First-principles data

At the transition-state theory on ωB97M-V//r²SCAN+rVV10 level, the reaction [CH3O3S]* + Mo(CO)6 → [CH3O3S]Mo(CO)5* + CO at a full inhibitor layer of methanesulfonic acid (bound by MeSO3H + OH* → CH3SO3* + H2O; 3.6 per nm²), less one molecule per cell, on amorphous Al$_{2}$O$_{3}$ with 7.2×10¹⁴ OH/cm² (1.11 nm² supercell, gas pressure 10 Pa) (remark: not checked against measurements; one patch of a glass that a learned potential made; the slab has a lower form; with estimated vibrations) shows a log10 of the site-normalised net rate (s⁻¹) at 150 °C, parallel reactions not considered of -8.2, a log10 of the site-normalised net rate (s⁻¹) at 250 °C, parallel reactions not considered of -6.5 and a log10 of the site-normalised net rate (s⁻¹) at 350 °C, parallel reactions not considered of -5.4.
According to r²SCAN, N on O's site next to a vacancy of In in InGaZnO4 (space group P2/m) (Ga and Zn ordered in rows, charge +2, C1 symmetry, atom: the defect's N, with 2 O as neighbours) has an on-site IFC along the stiffest principal axis (rest of the lattice fixed) of 51.4 eV/Å², an on-site IFC (intermediate axis, other atoms fixed) of 46.4 eV/Å² and a self-force constant along the softest principal axis with the rest of the lattice frozen of 4.15 eV/Å².
At the HSE06+rVV10 on r²SCAN+rVV10 geometries level, one Na atom on defect-free freestanding single-layer 1H-WS$_{2}$ (remark: the same calculation in r2SCAN+rVV10 missed its lab check) shows a binding energy at the most stable site, relative to the free atom (positive = bound) of 0.96 eV and an E$_{TS}$ − E$_{free}$ atom for penetration through the sheet of 7.88 eV.
At the rev-vdW-DF2//r²SCAN+rVV10 level, the etch step *WI2 + *I → WI3(g) (the W is an adatom, and takes I from the terrace) on W(110) with a terrace I density of 0.9 per nm² (simulation cell with a 1.13 nm² cross-section parallel to the surface) (remark: not checked against measurements; other bonds change too; the open-shell product is less sure) shows an overall barrier including desorption (largest rise from any state to a later one) of 7.55 eV.
According to harmonic transition-state theory on rev-vdW-DF2, BHOH(ads) → BOH(ads) + H(ads) on the Mo(111) surface (remark: this method missed its lab check on barriers) has a log10(k$_{f}$/s⁻¹) at 200 °C of 11.1, a log10(k$_{f}$/s⁻¹) at 300 °C of 11.4, a log10(k$_{f}$/s⁻¹) at 400 °C of 11.7 and a log10 of the reverse rate coefficient in s⁻¹ per surface site at 300 °C, for unit coverages of the reacting species of 10.3.
According to r²SCAN+rVV10//rev-vdW-DF2, the elementary step CH$_{3}$CHC(O)CHCHCHCH* + O* → CH$_{3}$CHC(O)CHCHCHC* + OH* on Rh(111) (remark: not checked against measurements; the slab's lower magnetic state isn't used) has a ΔE of reaction with adsorbates at infinite separation of 0.14 eV.
At the HSE06 on r²SCAN+rVV10 geometries level, Hf$_{0.5}$Zr$_{0.5}$O$_{2}$ in the orthorhombic Pbcn structure with 3.12% Lu and 3.12% Ta substitution on the cation sublattice (zero external stress, random alloy modelled by one Hf$_{15}$Zr$_{15}$LuTaO$_{64}$ SQS) (remark: not checked against measurements) shows a total energy difference with respect to the polar Pca2_1 polymorph of 13.9 meV per formula unit.
At the transition-state theory on r²SCAN+rVV10 level, the reaction N-H* + Ru(EtCp)2 → N-Ru(EtCp)* + EtCpH (Ru(EtCp)2 = bis(ethylcyclopentadienyl)ruthenium) at a full inhibitor layer of butylamine (bound by BuNH2 → C4H11N*; 1.7 per nm²), less one molecule per cell, on NH$_{2}$/NH-terminated amorphous Si$_{3}$N$_{4}$ (4.3 NH$_{2}$/nm², 4.3 NH/nm²) (1.16 nm² supercell, gas pressure 10 Pa) (remark: not checked against measurements; an unconfirmed saddle; its edge-sharing tetrahedra may be unusually reactive; one patch of a glass that a learned potential made; the slab has a lower form; with estimated vibrations) shows an activation energy for reaction out of the adsorbed state from the Arrhenius equation at 250 °C of 2.58 eV, a log10 of the attempt frequency for reaction from the adsorbed state in s⁻¹ at 250 °C of 12.9, a log10[k(250 °C)/s⁻¹] for the adsorbed precursor state reacting of -11.9, a decadic logarithm of the reverse reaction rate constant, k in s⁻¹, at 250 °C of 10.8 and a log10 of the reaction probability per impingement at T = 250 °C of -21.1.
According to TASK, interstitial hydrogen close to the interface between pseudomorphic Al$_{0.25}$Ga$_{0.75}$N and GaN(0001) (0.1 Å into the Al0.25Ga0.75N from interface 2, the N face, (000-1), of GaN against Al0.25Ga0.75N, bonded to 1 Ga + 1 N at charge +1, bonded to 1 Al + 2 Ga at charge -1) (remark: one site in one model; shallow levels aren't counted) has a most stable defect charge state with the Fermi energy at the valence-band maximum of GaN of 1 e and a most stable defect charge when the Fermi energy is at the bottom of the GaN conduction band of -1 e.
According to GGA-PBEsol, cubic Nb$_{3}$Te (space group #223) (at the r2SCAN equilibrium geometry) has a Sharvin conductance per unit area through the (001) plane of 0.635 ×10¹⁵ S/m², a Sharvin conductance per unit area through the (110) plane of 0.585 ×10¹⁵ S/m² and a Sharvin conductance per unit area through the (111) plane of 0.585 ×10¹⁵ S/m².
According to ωB97M-V//ωB97X-D3(BJ), the vapor-phase elimination of atomic Cl from CH$_{2}$FCl to give CH$_{2}$F (remark: not checked against measurements) has a BDE at 0 K of 3.63 eV.
At the r²SCAN level, the vacancy-vacancy pair (v$_\text{Mg}$–v$_\text{O}$) in rock-salt MgO (minimum-energy configuration at every charge state) (remark: not checked against measurements) shows a relaxation volume at charge -1, Fermi level at the top of the valence band of 3.1 Å3 and a trace of the relaxation volume tensor for q = -1, E$_{F}$ at the CBM of -6.7 Å3.
According to r²SCAN, the C-H interstitial pair in cubic Ir (space group #225) (supercell of 108 sites, d(C–H) = 2.88 Å, 2 host neighbors in common, CN(C–Ir) = 6, CN(H–Ir) = 6) (remark: not checked against measurements) has a binding energy (positive for attraction) of -0.025 eV.
According to r²SCAN-D4//ωB97X-D3(BJ), electron-impact ion-pair formation from gas-phase CClBr$_{2}$I giving CBr$_{2}$I⁺ and Cl⁻ (remark: not checked against measurements) has a minimum energy thermochemically required for the reaction at 0 K of 6.77 eV.
According to CCSD(T)//ωB97X-D3(BJ), the gas-phase dissociation TaO(OMe) → TaO + OCH3 (remark: not checked against measurements) has a BDE at 0 K of 4.65 eV.
At the RPBE level, a regular Al-O bond near the interface of amorphous Al$_{2}$O$_{3}$ on bixbyite In$_{2}$O$_{3}$(001) (2.8 Å into the amorphous Al2O3 from interface 1, total charge 0, reaction: Al-O + H2 → Al-H + H-O) (remark: one path at one site in one model; the bonds that change differ from those named; not checked against measurements) shows an E$_{a}$ (forward) of 0.81 eV, an activation energy of the reverse reaction of 0.50 eV and a total-energy change from initial to final state of 0.32 eV.
At the ωB97M-V/C-PCM//B3LYP-D4 level, the reaction HBr + Ga(OH)$_{2}$(SbH$_{2}$)(H$_{2}$O) → GaBr(OH)$_{2}$(H$_{2}$O) + SbH$_{3}$ in aqueous solution (1 molar in pure water, molecules treated as undissociated, explicit solvent omitted) (remark: checked against only a few measurements) shows a Gibbs free energy change for the reaction at 25 °C of -70.1 kJ/mol.
According to transition-state theory on HSE06-D3(BJ)//r²SCAN+rVV10, the reaction Cl* + H* → HCl(g) (recombinative desorption) at neighbouring atoms of two dimers in one row (Si-Cl and Si-H) on otherwise clean 2×1-reconstructed Si(001) with the first atom's dimer partner replaced by one As atom (cell cross-section 2.36 nm² parallel to the surface) (remark: r2SCAN+rVV10 missed its lab check on barriers; the saddle may be that of another motion) has a log k (base 10, s⁻¹), 400 °C of -7.5, a log k (base 10, s⁻¹), 600 °C of -2.4, a log k (base 10, s⁻¹), 800 °C of 0.8 and a log k (base 10, s⁻¹), 1000 °C of 3.1.
At the transition-state theory on optB88-vdW//r²SCAN+rVV10 level, the reaction BuSH → SBu* + H* (by S-H scission, opening one of the surface's Si-O bonds; BuSH = butanethiol) on amorphous SiO$_{2}$ surface with a Si-CH$_{3}$ density of 4.1 nm⁻² (1.45 nm² supercell, gas pressure 10 Pa) (remark: r2SCAN+rVV10 missed its lab check on sticking probabilities; may include the release of crowding strain; one patch of a glass that a learned potential made; the product can fall back, so it assumes a further step that takes 1 s; the slab may have a lower form) shows a log10 of the site-normalised net rate (s⁻¹) at 150 °C, parallel reactions not considered of -12.7, a log10 of the site-normalised net rate (s⁻¹) at 250 °C, parallel reactions not considered of -13.0, a log10 of the site-normalised net rate (s⁻¹) at 350 °C, parallel reactions not considered of -13.2 and a log10 of the site-normalised net rate (s⁻¹) at 450 °C, parallel reactions not considered of -13.3.
According to r²SCAN+rVV10, a shorted capacitor of tetragonal (P4mm) BaTiO3 (001) between SrO-ended SrRuO3(001) electrodes (17 cation planes thick, ending in TiO2, cubic perovskite SrRuO3 strained to fit the film, abrupt single-domain model, with Zr in place of all the outermost cations at its top interface, polarized away from the top interface, at the interface that the polarization points away from) (remark: not checked against measurements) has an area-normalised count of contacts from film zirconium to electrode strontium of 25.4 per nm², a shortest contact distance between film Zr and electrode Sr atoms of 3.52 Å, an average length of interfacial contacts between Zr atoms of the film and Sr atoms of the electrode of 3.52 Å, an area-normalised count of contacts from film barium to electrode strontium of 6.4 per nm², a shortest contact distance between film Ba and electrode Sr atoms of 4.30 Å and an average length of interfacial contacts between Ba atoms of the film and Sr atoms of the electrode of 4.30 Å.
According to r²SCAN+rVV10, the reaction Si-N + NH3 → Si-NH2 + H-N of one molecule with one Si-N bond in hydrogenated amorphous silicon nitride (SiN:H) with 20% H (modelled as Si44N62H26) (at one 1.72 Å bond picked as typical, with the attacked Si bonded to 4 N, and the leaving N to 3 Si at angles of 123° and 147° to the bond, with the molecule beside it, before it reacts) (remark: the glass is a bond-switching model) has a distance of the departing nitrogen atom from the attacked silicon atom of 1.71 Å, an interatomic distance from the attacked Si center to the N of the reacting molecule of 6.03 Å, a d(N_molecule–H_transferred) of 1.02 Å and a distance between the leaving N and the transferred H of 5.79 Å.
According to RPBE on rescaled rev-vdW-DF2 geometries, substitutional P at the Mo site 0.6 Å below the Si-terminated Mo$_{3}$Si(110) surface (P does not stay on-site when relaxed) (remark: the same calculation in rev-vdW-DF2 missed its lab check on pure metals) has a P-on-Mo defect formation energy E$_{f}$ (chemical potentials: gas-phase PH$_{3}$ − 3/2 H$_{2}$ for P, elemental solid for Mo) of 0.87 eV and a segregation energy relative to the equivalent site 4.1 Å below the surface (negative if this site is favored) of -0.26 eV.
At the r²SCAN+rVV10 level, Al-for-Hf substitution in a freestanding 1T-phase HfS$_{2}$ monolayer (remark: depends on the cell's size; a carrier spreads over the cell; a lower bound, as the guest's own compounds aren't counted; not checked against measurements) shows a formation energy at q = 0 under hafnium-rich conditions with face-centered cubic aluminum as the Al source of 3.55 eV and a formation energy at q = 0 under sulfur-rich conditions with face-centered cubic aluminum as the Al source of -1.66 eV.
According to harmonic transition-state theory on RPBE//rev-vdW-DF2, CH$_{3}$CH$_{2}$C(ads) → CH$_{3}$CHC(ads) + H(ads) on the Ru(10$\bar{1}$5) surface has a log10(k$_{f}$/s⁻¹) at 200 °C of 10.3, a log10(k$_{f}$/s⁻¹) at 300 °C of 10.7, a log10(k$_{f}$/s⁻¹) at 400 °C of 11.0 and a log10 of the reverse rate coefficient in s⁻¹ per surface site at 300 °C, for unit coverages of the reacting species of 7.8.